{"formula": "amorphous SiO2 surface with 2.1 trimethylsiloxy and 2.1 OH groups per nm²", "case": "band of the O-H stretch of hydrogen-bonded OH bonded to Si (one mode per cell), computational cell 1.5 nm² in area", "xc": "PBEsol", "remark": "such values missed their lab check in r2SCAN+rVV10; one small patch, and a learned potential made the glass", "vibrational frequency in the harmonic approximation [1/cm]": 3334}